First-principles data

DFT (PBEsol) gives α-nickel(II) sulfide (uniaxial strain ε = -1.6% along [1-100]) a density of states within about 0.2 eV of the Fermi level of 0.613 states/eV per atom, a Drude plasma energy (mean over directions) of 4.661 eV, a resistivity times mean free path, ρλ (mean over directions) of 10.33 10⁻¹⁶ Ω m², an energy relative to the unstrained cell of 0.795 meV/atom and a uniaxial stress, positive in tension of -1.345 GPa.
DFT (r2SCAN) predicts that TiGa2 (space group I4/mmm) has a density of states within about 0.2 eV of the Fermi level of 0.578 states/eV per atom, a mean Fermi velocity of 4.868 10⁵ m/s, a Drude plasma energy (mean over directions) of 5.468 eV, a Drude plasma energy (in the basal plane) of 6.013 eV, a Drude plasma energy (along c) of 4.168 eV and a resistivity times mean free path, ρλ (mean over directions) of 9.934 10⁻¹⁶ Ω m².
PBE+SOC gives D022-Ga3Ti a density of states within about 0.2 eV of the Fermi level of 0.377 states/eV per atom and a mean Fermi velocity of 5.377 10⁵ m/s.
AM05 gives RuNi (space group No. 123) a density of states within about 0.2 eV of the Fermi level of 1.348 states/eV per atom, a mean Fermi velocity of 3.703 10⁵ m/s, a Drude plasma energy (mean over directions) of 7.557 eV, a Drude plasma energy (in the basal plane) of 7.764 eV, a Drude plasma energy (along c) of 7.123 eV and a resistivity times mean free path, ρλ (mean over directions) of 4.338 10⁻¹⁶ Ω m².
PW91 predicts that WV2 (space group Fd-3m) (on the lattice of TaV2) has a density of states within about 0.2 eV of the Fermi level of 0.566 states/eV per atom.
DFT (PBE) predicts that CuRuMo2 (space group No. 99) has a density of states within about 0.2 eV of the Fermi level of 1.028 states/eV per atom and a mean Fermi velocity of 2.508 10⁵ m/s.
DFT (r2SCAN) predicts that AuScGe (space group No. 186) ((0001)-plane biaxial strain: +1%) (remark: doubtful) has a density of states within about 0.2 eV of the Fermi level of 0.137 states/eV per atom.
DFT (LDA) predicts that perovskite AlTi3C ((001)-plane biaxial strain: -2.25%, cell clamped out of plane) has a density of states within about 0.2 eV of the Fermi level of 0.580 states/eV per atom.
DFT (r2SCAN) predicts that rock-salt hafnium carbide (space group No. 225) has a density of states within about 0.2 eV of the Fermi level of 0.121 states/eV per atom, a Drude plasma energy (mean over directions) of 3.676 eV and a resistivity times mean free path, ρλ (mean over directions) of 27.95 10⁻¹⁶ Ω m².
WC predicts that rock-salt scandium arsenide has a density of states within about 0.2 eV of the Fermi level of 0.137 states/eV per atom.
DFT (LDA) predicts that AuAgCd2 (space group Fm-3m) has a density of states within about 0.2 eV of the Fermi level of 0.238 states/eV per atom, a mean Fermi velocity of 14.83 10⁵ m/s, a shear modulus (Hill average) of 19.24 GPa, a Young's modulus (Hill average) of 54.91 GPa, an elastic constant C11 of 126.8 GPa and an elastic constant C12 of 125.3 GPa.
SCAN gives Heusler ScCu2Ga (space group Fm-3m) a density of states within about 0.2 eV of the Fermi level of 0.317 states/eV per atom and a mean Fermi velocity of 6.424 10⁵ m/s.
DFT (PBEsol) gives Pb (space group Fm-3m) a density of states within about 0.2 eV of the Fermi level of 0.497 states/eV per atom, a mean Fermi velocity of 14.13 10⁵ m/s, a shear modulus (Hill average) of 12.38 GPa, a Young's modulus (Hill average) of 34.18 GPa, an elastic constant C11 of 55.90 GPa and an elastic constant C12 of 43.63 GPa. Experiment gives it a shear modulus of 5.4 GPa (polycrystal, rolled), a Young's modulus of 16 GPa (fcc, 298 K), a C11 of 46.6 GPa (single crystal, 293 K, ultrasonic) and a C12 of 40.3 GPa (single crystal, 298 K).
RPBE gives Hf2Pd (space group I4/mmm) (on the lattice of Hf2Au) a density of states within about 0.2 eV of the Fermi level of 0.803 states/eV per atom and a mean Fermi velocity of 3.688 10⁵ m/s.
DFT (r2SCAN) gives Nb3WAl2C2 (space group P3m1) a density of states within about 0.2 eV of the Fermi level of 0.352 states/eV per atom, a shear modulus (Hill average) of 124.9 GPa, a Young's modulus (Hill average) of 308.7 GPa, an elastic constant C11 of 342.2 GPa, an elastic constant C12 of 97.67 GPa and an elastic constant C13 of 139.2 GPa.
DFT (LDA) predicts that TaAu (space group No. 123) has a density of states within about 0.2 eV of the Fermi level of 0.686 states/eV per atom and a mean Fermi velocity of 6.187 10⁵ m/s.